VTe2 (space group P63mc), under biaxial strain of +0.75% in the (0001) plane by rev-vdW-DF2 => εzz (z normal to the (0001) plane) -0.852 %
AgLi2LaBi2 (space group P-3m1) by optB88-vdW => average volume per atom 24 Å3/atom